DFT results

crystal	symmetry	system	theory	remark	result	experiment
tantalum metal (Ta)	Im-3m, No. 229	equitriaxial tensile stress state	r2SCAN	-	engineering volume strain εV at a direction-averaged linear strain of 0.8% 2.4 %; engineering volume strain εV at a direction-averaged linear strain of 2% 6.1 %; engineering volume strain εV at a direction-averaged linear strain of 4% 12.5 %; engineering volume strain εV at a direction-averaged linear strain of 6% 19.1 %	-
pseudomorphic Cu/Zn(0001)	-	-	rev-vdW-DF2	the same calculation in r2SCAN+rVV10 missed its lab check on wetting	formation energy per atom of monolayer 1 relative to the unstrained bulk metal (negative = wetting) 0.38 eV; energy change per atom on transferring metal from its unstrained bulk to monolayer 2 0.01 eV; energy change per atom on transferring metal from its unstrained bulk to monolayer 3 0.02 eV; energy per unit area to cover the bare substrate with one monolayer taken from the bulk metal 1.01 J/m²; −E_ads per atom for the first monolayer, relative to free atoms (positive = bound) 3.22 eV; energy of the substrate-capped first monolayer relative to the uncapped overlayer, per film atom -0.40 eV	-
amorphous InGaZnO4 of low density (5.24 g/cm³)	-	Ga atom (bonded to 4 O at 1.83 to 1.90 Å), defect-free, quenched sample 8	HSE06 on r²SCAN geometries	such values missed their lab check; a learned potential made the glass; the sign means little, as η is near 1	C_Q (e²qQ/h) of ⁷¹Ga -14.6 MHz	-
clean (100)-oriented TiN surface	-	reaction Hf(NO3)4 → HfN3O9* + NO3* (in which further bonds part too), 1.16 nm² of surface per supercell	optB88-vdW//r²SCAN+rVV10	not checked against measurements; other bonds change too	energy change of reaction from isolated reactants to adsorbed products -7.69 eV	-
Si0.5Ge0.5(100)(2×1) with one Cl per dimer atom	-	etch step (*Ge)GeCl3 + Cl(g) → *Ge• + GeCl4(g) (Cl• breaking the last Ge-Ge back bond; once the site has reacted with 2 Cl2), Ge site starting with three Ge–Cl bonds (2.17, 2.17, 2.18 Å) and one Ge–Ge bond (2.57 Å), 1.22 nm² periodic cell	transition-state theory on rev-vdW-DF2//r²SCAN+rVV10	r2SCAN+rVV10 missed its lab check on barriers; a lower path may exist; includes the strain of a crowded layer; one random arrangement of the alloy; semilocal DFT tends to lower or remove radicals' barriers	log10 of the rate constant (s⁻¹) from the adsorbed state at 25 °C 8.2; log10 of the rate constant (s⁻¹) from the adsorbed state at 250 °C 10.0; log10 of the rate constant (s⁻¹) from the adsorbed state at 600 °C 10.9	-
β-silicon nitride	-	pair made of a carbon-for-silicon substitution and a phosphorus-for-silicon substitution, charge state -1, C1 symmetry	HSE06 at r²SCAN's lattice	-	shortest P–N bond length at the defect 1.536 Å; average distance between the defect C atom and 3 neighboring N atoms 1.510 Å	-
MoOCl adsorbate on the Si termination of hexagonal MoSi2(10-11)	-	-	optB88-vdW//rev-vdW-DF2	the same calculation in rev-vdW-DF2 missed its lab check	Ead (negative = bound) -5.43 eV; formation energy relative to Mo(s), HCl(g), H2O(g) and H2(g) -2.26 eV	-
wurtzite Al0.67Sc0.33N with Zn on 6.25% of the cation sites and compensating vacancies on 2.08% of the N sites	-	stress-free, one quasi-random Al29Sc16Zn3N47 cell	LDA	the same calculation in r2SCAN+rVV10 missed its lab check	ε∞ (E ⊥ c) 5.57; high-frequency relative permittivity ε∞ along c 5.92	-
a-InZnO (In:Zn = 2:1)	-	Zn atom (bonded to 4 O at 1.97 to 2.07 Å), no defects, quench #2	LAK on r²SCAN geometries	such values missed their lab check; a learned potential made the glass	⁶⁷Zn quadrupole coupling constant (C_Q) -17.9 MHz	-
diamond-cubic germanium	Fd-3m, No. 227	osmium on a lattice site, M_tot = 0 μ_B at q = 0, M_tot = 1 μ_B at q = -1	HISS	from an extrapolated curve; such barriers missed their lab check, and real ones can be far lower	classical e⁻ capture barrier (CCD curve crossing, q_initial = 0) 0.00 eV; hole capture barrier Eb (classical, CCD, initial charge state q = -1) 2.37 eV	-
gas-phase reaction MoCp2 + Si(NH2)4 → MoH(NHSi(NH2)3)Cp2	-	second reactant: a molecular model of an amino group; surface modeled: silicon nitride	r²SCAN-D4//ωB97X-D3(BJ)	not checked against measurements	enthalpy of activation at 298 K (triplet pathway, from separated reactants) 124.9 kJ mol⁻¹	-
amorphous oxide with a metal composition of In:Ga:Zn = 2:1:2	-	nearest metal to an H on metal at interstitial H (charge -1)	r2SCAN	such values missed their lab check, which had only other elements; a learned potential made the glass; some sites aren't minima in HSE06; some sites include a lasting rearrangement of the glass; most sites probably have a lower form	mean absolute ¹¹⁵In NQCC (C_Q) for 4 sites occupied by In 198 MHz; min. absolute ¹¹⁵In QCC (C_Q, 4 In sites) 119 MHz; highest absolute value of C_Q(¹¹⁵In) across 4 sites occupied by indium 335 MHz; 1σ width of the distribution of indium-115 quadrupolar coupling (C_Q) magnitudes over 4 In sites 95 MHz	-
OH-terminated amorphous Al2O3 (7.2 OH nm⁻²)	-	(tert-butyl)(dimethylamino)dimethylsilane adsorbed, 1.11 nm² of surface per supercell	transition-state theory on optB88-vdW//r²SCAN+rVV10	not checked against measurements; one patch of a glass that a learned potential made; the slab has a lower form	Arrhenius activation energy for molecular desorption (250 °C) 1.15 eV; log10 of the first-order rate constant for molecular desorption in s⁻¹ at 150 °C 5.3; log10 of the first-order rate constant for molecular desorption in s⁻¹ at 250 °C 8.0; log10 of the first-order rate constant for molecular desorption in s⁻¹ at 350 °C 9.7; log10 of the first-order rate constant for molecular desorption in s⁻¹ at 450 °C 11.0	-
OH-terminated amorphous Ta2O5 (4.7 OH nm⁻²)	-	reaction O-H* + Ru(EtCp)2 → O-Ru(EtCp)* + EtCpH (Ru(EtCp)2 = bis(ethylcyclopentadienyl)ruthenium) at a full inhibitor layer of (dimethylamino)trimethylsilane (bound by SiMe3(NMe2) + H* → SiC3H9* + C2H7N; 3.9 per nm²), less one molecule per cell,, 1.27 nm² of surface per supercell	r²SCAN+rVV10	not checked against measurements; crowded by its periodic images; one patch of a glass that a learned potential made; the slab has a lower form	ETS − EIS, with the adsorbed state as initial state (IS) 2.56 eV	-
second transition state in the aqueous oxidation of the Si-Si bond of Si(SiH3)2(OH)-SiH3 (a cluster model of silicon) by HO2⁻	-	2 further explicit waters, etchant at 1 mol/L, multistep oxidation; at this point: Si-O forms, Si-Si breaks, O-O breaks and H transfer	ωB97M-V/SMD//B3LYP-D4	-	bond order (Wiberg) of the Si–Si linkage to the departing fragment 0.64; net atomic charge of the silicon centre from intrinsic atomic orbitals 0.80 e; IAO charge on the leaving Si 0.23 e	-
substitutional Sb on the Mo site in freestanding 2H-MoSe2 monolayer	-	-	HSE06	a lower bound, as the guest's own compounds aren't counted; not checked against measurements	defect formation energy in the neutral charge state, Mo-rich limit, elemental solid Sb reference 5.12 eV; defect formation energy in the neutral charge state, Se-rich limit, elemental solid Sb reference 2.81 eV	-
gaseous POI2	-	name: diiodooxophosphorus	ωB97M-V//ωB97X-D3(BJ)	-	I 5p component of the MO hosting the attached electron after geometry relaxation of the anion 52 %; O 2p component of the MO hosting the attached electron after geometry relaxation of the anion 18 %; P 3p component of the MO hosting the attached electron after geometry relaxation of the anion 15 %; P 3s component of the MO hosting the attached electron after geometry relaxation of the anion 12 %; root-mean-square orbital radius r_rms of the excess electron (relaxed anion) 2.4 Å	-
H-Si(100) surface (2×1, 1 H on each dimer atom)	-	etch step (*Si)SiBr3 + HBr(g) → *SiH + SiBr4(g) (HBr breaking the last Si-Si back bond; once the site has reacted with 2 HBr), simulation box with 1.18 nm² in-plane area	transition-state theory on r²SCAN+rVV10	this method missed its lab check on barriers; a lower path may exist	log10 reaction rate (s⁻¹ per free site, from gas, 1 Torr, 25 °C) -24.9; log10 reaction rate (s⁻¹ per free site, from gas, 1 Torr, 250 °C) -13.0; log10 reaction rate (s⁻¹ per free site, from gas, 1 Torr, 600 °C) -6.5; log10 of the rate constant in s⁻¹ for reaction from the adsorbed state at 25 °C -19.0; log10 of the rate constant in s⁻¹ for reaction from the adsorbed state at 250 °C -5.8	-
single gas-phase pair of neutral F and Ne atoms	-	lowest-energy state found, separate α and β spatial orbitals	scalar-relativistic r²SCAN	-	net number of unpaired electrons at 1.3 Å 1; net number of unpaired electrons at 1.4 Å 1; net number of unpaired electrons at 1.5 Å 1; net number of unpaired electrons at 1.6 Å 1; net number of unpaired electrons at 1.8 Å 1; net number of unpaired electrons at 2 Å 1	-
amorphous oxide with a metal composition of In:Ga:Zn = 3:1:2	-	O atom (bonded to 1 In and 2 Zn; to 1 In and 3 Zn without the defect; 1.45 Å from the defect) at interstitial H (charge +1; as a hydroxyl; nearest metals Zn at 2.3 Å, Zn at 2.4 Å, In at 2.6 Å, In at 2.6 Å and In at 2.8 Å)	HSE06 on r²SCAN geometries	such values missed their lab check; a learned potential made the glass	¹⁷O quadrupolar coupling constant C_Q 3.25 MHz	-
cobalt (Co)	P63/mmc, No. 194	-	r²SCAN+rVV10	-	cohesive energy per atom 4.89 eV atom⁻¹	Co (hcp, P63/mmc): cohesive energy 102 kcal/mol (heat of sublimation)
HCOOH(ads) → COOH(ads) + H(ads) on Mo(110) at a Cl precoverage of 8.9 nm⁻²	-	slab area 1.12 × 10⁻¹⁴ cm² per cell	harmonic transition-state theory on r²SCAN+rVV10//rev-vdW-DF2	the same calculation in rev-vdW-DF2 missed its lab check on clean surfaces' barriers; the layer rearranges into a higher form than its reference, and a lower one may exist	log10(kf/s⁻¹) at 200 °C 0.5; log10(kf/s⁻¹) at 300 °C 2.2; log10(kf/s⁻¹) at 400 °C 3.4; log10 of the reverse reaction rate per site in s⁻¹ at unit coverages and 300 °C 2.8; log10 of the reactive sticking coefficient at 300 °C, neglecting site blocking by the layer -10.7	-
Cl-loss channel forming PCl(NCO)⁻ in DEA to gaseous PCl2(NCO)	-	-	PBE0-D3(BJ)//ωB97X-D3(BJ)	not checked against measurements	thermochemical threshold at 0 K 1.67 eV	-
the reaction Mo(NH)F* → Mo(HF)N* on Mo/N-terminated β-Mo2N(001)	-	-	harmonic transition-state theory on optB88-vdW//rev-vdW-DF2	the same calculation in rev-vdW-DF2 missed its lab check on barriers; the barrier may be far too high, as the path may not begin at the reactant's lowest pose	log10(kf/s⁻¹) at 200 °C -11.8; log10(kf/s⁻¹) at 300 °C -7.4; log10(kf/s⁻¹) at 400 °C -4.3; log10(k_rev/s⁻¹) at 300 °C 9.4	-